Simulation summary

iPrOH adsorbed on bare Ti(0001), coverage 0.84 per nm², reacted: split into C3H7O (on Ti) and H (on Ti), 1 O-H bond opened
functional: r2SCAN+rVV10
remark: this method missed its lab check; the slab's magnetism is unchecked; the slab's magnetism is probably much exaggerated; other products may be lower
adsorption energy with surface reaction, referenced to the gas-phase molecule (exothermic negative): -3.87 eV

amorphous indium gallium zinc oxide with an atomic ratio of In:Ga:Zn = 1:4:1, Ga atom (bonded to 5 O; 3.90 Å from the defect) at an O vacancy (charge 0; the missing O was bonded to 1 In and 2 Ga; nearest metals Ga at 1.3 Å, Ga at 1.7 Å, In at 2.5 Å, Ga at 3.1 Å and Ga at 3.4 Å)
functional: HSE06 on r2SCAN geometries
remark: such values missed their lab check; a learned potential made the glass
gallium-71 quadrupolar coupling C_Q: 8.3 MHz

surface reaction between AlH₃Cl* and MoCl₄* giving MoHCl₄* and AlH₂Cl* on molybdenum (110)
functional: rev-vdW-DF2
remark: this method puts whole depositions too far uphill; a bond is so stretched that an adsorbate may be little more than its pieces
surface reaction energy ΔE, each adsorbate in its own cell: 0.58 eV

B1-phase AlN with Mg occupying 4.17% and Sn occupying 4.17% of cation sites, stress-free, Al₄₄Mg₂Sn₂N₄₈ SQS supercell, one configuration
functional: HSE06 on r2SCAN+rVV10 geometries
remark: the same calculation in r2SCAN+rVV10 missed its lab check
total energy relative to the wurtzite structure: 313.1 meV per formula unit